{"compound": "hexagonal DyCuAl", "space_group": "P6̄2m", "method": "r2SCAN", "ħω_p [eV]": 3.8, "Fermi velocity vF (rms) [×10⁶ m/s]": 0.42, "spin-summed density of states at the Fermi energy [per eV per atom]": 0.61, "dimensionless electron–phonon coupling (EPC) strength λ": 0.44, "transport electron-phonon coupling constant": 0.47, "phonon energy at 50% of the integrated transport EPC strength λtr [meV]": 12}
{"compound": "LaNiGa3", "space_group": "I4mm", "method": "r2SCAN", "ħω_p [eV]": 4.8, "Fermi velocity vF (rms) [×10⁶ m/s]": 0.60, "spin-summed density of states at the Fermi energy [per eV per atom]": 0.47, "dimensionless electron–phonon coupling (EPC) strength λ": 0.47, "transport electron-phonon coupling constant": 0.46, "phonon energy at 50% of the integrated transport EPC strength λtr [meV]": 13}
{"compound": "PrAgSb2", "space_group": "P4/nmm", "method": "r2SCAN", "ħω_p [eV]": 4.6, "Fermi velocity vF (rms) [×10⁶ m/s]": 0.92, "spin-summed density of states at the Fermi energy [per eV per atom]": 0.25, "dimensionless electron–phonon coupling (EPC) strength λ": 0.33, "transport electron-phonon coupling constant": 0.53, "phonon energy at 50% of the integrated transport EPC strength λtr [meV]": 12}
{"compound": "HfTi3N4", "space_group": "Cmmm", "method": "PBEsol + spin-orbit coupling", "ħω_p [eV]": 7.1, "Fermi velocity vF (rms) [×10⁶ m/s]": 0.69, "spin-summed density of states at the Fermi energy [per eV per atom]": 0.40, "dimensionless electron–phonon coupling (EPC) strength λ": 0.70, "transport electron-phonon coupling constant": 0.91, "phonon energy at 50% of the integrated transport EPC strength λtr [meV]": 28}
{"compound": "tetragonal Zr₂CN", "space_group": "P4/mmm", "method": "r2SCAN", "ħω_p,a [eV]": 6.0, "ωp (E ∥ c) [eV]": 6.4}
{"compound": "beta-Ta₂N", "method": "PBEsol + spin-orbit coupling", "ħω_p [eV]": 3.9, "Fermi velocity vF (rms) [×10⁶ m/s]": 0.48, "spin-summed density of states at the Fermi energy [per eV per atom]": 0.33, "dimensionless electron–phonon coupling (EPC) strength λ": 0.39, "transport electron-phonon coupling constant": 0.40, "phonon energy at 50% of the integrated transport EPC strength λtr [meV]": 16}
{"compound": "hexagonal DyCuCd", "space_group": "P6̄2m", "method": "r2SCAN", "ħω_p [eV]": 4.3, "Fermi velocity vF (rms) [×10⁶ m/s]": 0.53, "spin-summed density of states at the Fermi energy [per eV per atom]": 0.50, "dimensionless electron–phonon coupling (EPC) strength λ": 0.33, "transport electron-phonon coupling constant": 0.35, "phonon energy at 50% of the integrated transport EPC strength λtr [meV]": 11}
{"compound": "hexagonal Y₃Rh₂PdSn₃", "space_group": "P6̄2m", "method": "PBEsol + spin-orbit coupling", "ħω_p,a [eV]": 2.5, "ωp (E ∥ c) [eV]": 4.8}